O-vacancy defect in a-In-Ga-Zn-O of metal composition In:Ga:Zn = 5:1:3 (atomic), E_F at the CBM, referenced to ½O2 by DFT-r2SCAN (remark: a learned potential made the glass; not checked against measurements; some of its traps are shallow in r2SCAN, and may ionise in a larger cell) => standard deviation over sites of the formation energy (charge 0) 0.36 eV
interstitial F in amorphous In-Zn oxide (In:Zn = 1:5), Fermi level at the conduction band minimum, against ½F2 by DD-PBE0 (remark: a learned potential made the glass; not checked against measurements) => standard deviation over sites of the formation energy (charge -1) 0.36 eV
two hydrogen atoms substituting for one oxygen atom in a low-density amorphous InGaZnO4 model (5.24 g/cm³), E_F = CBM, chemical-potential references ½O2, ½H2 by HISS (remark: a learned potential made the glass; not checked against measurements) => standard deviation over sites of the formation energy (charge +2) 0.35 eV, standard deviation over sites of the formation energy (charge 0) 0.36 eV
O_i in a-In-Ga-O (In:Ga = 1:1), E_F at the CBM, referenced to ½O2 by DFT-HSE06 (remark: a learned potential made the glass; not checked against measurements, and a related check on crystals missed) => standard deviation over sites of the formation energy (charge 0) 0.16 eV, standard deviation over sites of the formation energy (charge -2) 0.33 eV
N on O's site in amorphous In-Ga-Zn oxide (In:Ga:Zn = 10:1:1), Fermi level at the conduction band minimum, against ½N2 and ½O2 by HSE06 (relaxed in HSE06) (remark: a learned potential made the glass; not checked against measurements, and a related check on crystals missed) => standard deviation over sites of the formation energy (charge -1) 0.31 eV
an O vacancy holding one H in amorphous In-Ga-Zn oxide (In:Ga:Zn = 3:1:1), Fermi level at the conduction band minimum, against ½O2 and ½H2 by DFT-r2SCAN (remark: a learned potential made the glass; not checked against measurements) => standard deviation over sites of the formation energy (charge +1) 0.40 eV
a-Ga2O3 with interstitial F, E_F at the CBM, referenced to ½F2 by DFT-r2SCAN (remark: a learned potential made the glass; not checked against measurements) => standard deviation over sites of the formation energy (charge -1) 0.24 eV
interstitial H in amorphous Ga-Zn oxide (Ga:Zn = 1:1), Fermi level at the conduction band minimum, against ½H2 by DFT-r2SCAN (remark: a learned potential made the glass; not checked against measurements) => standard deviation over sites of the formation energy (charge +1) 0.21 eV, standard deviation over sites of the formation energy (charge -1, counting only the hydride at -1) 0.32 eV
Cl_i in a-Ga-Zn-O (Ga:Zn = 1:5), E_F at the CBM, referenced to ½Cl2 by HISS (remark: a learned potential made the glass; not checked against measurements) => standard deviation over sites of the formation energy (charge -1) 0.37 eV
H_i in a-In-Ga-O (In:Ga = 3:1), E_F at the CBM, referenced to ½H2 by HISS (remark: a learned potential made the glass; not checked against measurements; some of its traps are shallow in r2SCAN, and may ionise in a larger cell) => standard deviation over sites of the formation energy (charge -1) 0.52 eV, standard deviation over sites of the formation energy (charge -1, counting only the hydride at -1) 0.41 eV
H_i defect in amorphous In-Ga-Zn oxide, cation ratio In:Ga:Zn = 1:1:4, E_F at the CBM, referenced to ½H2 by HSE06 (relaxed in HSE06) (remark: a learned potential made the glass; not checked against measurements; some of its traps are shallow in r2SCAN, and may ionise in a larger cell) => standard deviation over sites of the formation energy (charge -1) 0.43 eV
Cl_i defect in amorphous In-Ga-Zn oxide, cation ratio In:Ga:Zn = 5:1:6, E_F at the CBM, referenced to ½Cl2 by DD-PBE0 (remark: a learned potential made the glass; not checked against measurements) => standard deviation over sites of the formation energy (charge -1) 0.39 eV
an O vacancy in amorphous Ga-Zn oxide (Ga:Zn = 1:2), Fermi level at the conduction band minimum, against ½O2 by HISS (remark: a learned potential made the glass; not checked against measurements) => standard deviation over sites of the formation energy (charge +2) 0.60 eV, standard deviation over sites of the formation energy (charge 0) 0.38 eV
an O vacancy in amorphous In-Ga-Zn oxide (In:Ga:Zn = 2:1:1), Fermi level at the conduction band minimum, against ½O2 by HISS (remark: a learned potential made the glass; not checked against measurements; some of its traps are shallow in r2SCAN, and may ionise in a larger cell) => standard deviation over sites of the formation energy (charge 0) 0.43 eV
one H atom captured in an O vacancy in a-InGaZnO_x (In:Ga:Zn = 3:1:2), E_F = CBM, chemical-potential references ½O2, ½H2 by HISS (remark: a learned potential made the glass; not checked against measurements) => standard deviation over sites of the formation energy (charge +1) 0.29 eV
O_i in a-In-Zn-O (In:Zn = 1:2), E_F at the CBM, referenced to ½O2 by HSE06 (relaxed in HSE06) (remark: a learned potential made the glass; not checked against measurements, and a related check on crystals missed) => standard deviation over sites of the formation energy (charge 0) 0.20 eV, standard deviation over sites of the formation energy (charge -1) 0.29 eV, standard deviation over sites of the formation energy (charge -2) 0.44 eV
two H trapped at one O vacancy in amorphous In–Ga–Zn–O with an In:Ga:Zn cation ratio of 2:1:3, E_F = CBM, chemical-potential references ½O2, ½H2 by HISS (remark: a learned potential made the glass; not checked against measurements) => standard deviation over sites of the formation energy (charge +2) 0.59 eV, standard deviation over sites of the formation energy (charge 0) 0.52 eV
O_i in a-In-Ga-O (In:Ga = 1:5), E_F at the CBM, referenced to ½O2 by HISS (remark: a learned potential made the glass; not checked against measurements, and a related check on crystals missed) => standard deviation over sites of the formation energy (charge 0) 0.15 eV, standard deviation over sites of the formation energy (charge -2) 0.48 eV
interstitial H in amorphous In-Ga-Zn oxide (In:Ga:Zn = 4:2:3), Fermi level at the conduction band minimum, against ½H2 by HISS (remark: a learned potential made the glass; not checked against measurements) => standard deviation over sites of the formation energy (charge +1) 0.18 eV, standard deviation over sites of the formation energy (charge -1, counting only the hydride at -1) 0.48 eV
nitrogen substituting for oxygen in amorphous indium gallium oxide with In:Ga = 1:2, E_F = CBM, chemical-potential references ½N2, ½O2 by HISS (remark: a learned potential made the glass; not checked against measurements, and a related check on crystals missed; a single hole may be bound too weakly) => standard deviation over sites of the formation energy (charge 0) 0.38 eV
Cl_i defect in amorphous In-Ga-Zn oxide, cation ratio In:Ga:Zn = 1:3:6, E_F at the CBM, referenced to ½Cl2 by HSE06 (relaxed in HSE06) (remark: a learned potential made the glass; not checked against measurements) => standard deviation over sites of the formation energy (charge -1) 0.26 eV
N on O's site in amorphous In-Zn oxide (In:Zn = 2:1), Fermi level at the conduction band minimum, against ½N2 and ½O2 by DD-PBE0 (remark: a learned potential made the glass; not checked against measurements, and a related check on crystals missed; a single hole may be bound too weakly) => standard deviation over sites of the formation energy (charge 0) 0.21 eV
fluorine-on-oxygen substitutional defect in amorphous indium-gallium-zinc oxide (In:Ga:Zn molar ratio of 2:1:2), E_F = CBM, chemical-potential references ½F2, ½O2 by HISS (remark: a learned potential made the glass; not checked against measurements; some sites trap no further electrons; some of its traps are shallow in r2SCAN, and may ionise in a larger cell) => standard deviation over sites of the formation energy (charge -1) 0.66 eV
an O vacancy holding one H in amorphous In-Ga-Zn oxide (In:Ga:Zn = 1:2:1), Fermi level at the conduction band minimum, against ½O2 and ½H2 by DD-PBE0 (remark: a learned potential made the glass; not checked against measurements; some of its traps are shallow in r2SCAN, and may ionise in a larger cell) => standard deviation over sites of the formation energy (charge -1) 0.53 eV
F on O's site in amorphous In-Zn oxide (In:Zn = 1:3), Fermi level at the conduction band minimum, against ½F2 and ½O2 by DFT-HSE06 (remark: a learned potential made the glass; not checked against measurements; the sites that gave a value needn't be typical; some sites trap no further electrons; some of its traps are shallow in r2SCAN, and may ionise in a larger cell) => standard deviation over sites of the formation energy (charge -1) 0.81 eV
oxygen vacancy in amorphous indium–gallium oxide (In:Ga atomic ratio 2:1), E_F at the CBM, referenced to ½O2 by DFT-HSE06 (remark: a learned potential made the glass; not checked against measurements; some of its traps are shallow in r2SCAN, and may ionise in a larger cell) => standard deviation over sites of the formation energy (charge 0) 0.46 eV
two H sitting in one O vacancy of amorphous In-Zn oxide having In:Zn = 5:1, E_F = CBM, chemical-potential references ½O2, ½H2 by HSE06 (relaxed in HSE06) (remark: a learned potential made the glass; not checked against measurements) => standard deviation over sites of the formation energy (charge +2) 0.36 eV, standard deviation over sites of the formation energy (charge 0) 0.41 eV
interstitial H in amorphous Ga-Zn oxide (Ga:Zn = 5:1), Fermi level at the conduction band minimum, against ½H2 by HSE06 (relaxed in HSE06) (remark: a learned potential made the glass; not checked against measurements) => standard deviation over sites of the formation energy (charge +1) 0.22 eV, standard deviation over sites of the formation energy (charge -1, counting only the hydride at -1) 0.31 eV
fluorine substituting for oxygen in amorphous indium zinc oxide with In:Zn = 1:1, E_F = CBM, chemical-potential references ½F2, ½O2 by DFT-HSE06 (remark: a learned potential made the glass; not checked against measurements; some sites trap no further electrons) => standard deviation over sites of the formation energy (charge +1) 0.24 eV